* amorphous InGaZnO4 of low density (4.75 g/cm³), O atom (bonded to 2 In and 1 Zn; 3.42 Å from the defect) at an O vacancy holding one H (charge +1; as H on metal; the missing O was bonded to 2 In and 1 Ga; nearest metals Ga at 1.7 Å, In at 2.1 Å, Zn at 3.3 Å, In at 3.4 Å and In at 3.6 Å): HSE06 on r²SCAN geometries (remark: such values missed their lab check; a learned potential made the glass; includes a lasting rearrangement of the glass) ¹⁷O QCC (C_Q) 4.68 MHz